Calculated properties

Cm3AsS5Cl2 in Cc; DFT-r2SCAN; electrons per atom (filled shells, S 3p): 4.6; band centre from the valence band top (filled shells, S 3p): -2.07 eV; electrons per atom (filled shells, Cl 3p): 5.4; band centre from the valence band top (filled shells, Cl 3p): -2.89 eV
CsTlSiF6 in P312; DFT-r2SCAN; electrons per atom (filled shells, Cs 5p): 6.0; band centre from the valence band top (filled shells, Cs 5p): -5.52 eV; electrons per atom (filled shells, Tl 6s): 1.9; band centre from the valence band top (filled shells, Tl 6s): -1.57 eV; electrons per atom (filled shells, Tl 6p): 0.3; band centre from the valence band top (filled shells, Tl 6p): -3.20 eV
Y6MgSi2S14 in P3; DFT-r2SCAN; electrons per atom (filled shells, Y 4d): 1.7; electrons per atom (filled shells, Si 3p): 2.2; electrons per atom (filled shells, S 3p): 4.8; band centre from the valence band top (filled shells, S 3p): -2.17 eV
MnFe3Ni6 in P21/m; DFT-r2SCAN; electrons per atom (filled shells, Mn 3d): 5.7; band centre from the Fermi level (filled shells, Mn 3d): -2.61 eV; electrons per atom (filled shells, Fe 3d): 6.7; band centre from the Fermi level (filled shells, Fe 3d): -3.17 eV; electrons per atom (filled shells, Ni 3d): 8.8; band centre from the Fermi level (filled shells, Ni 3d): -2.33 eV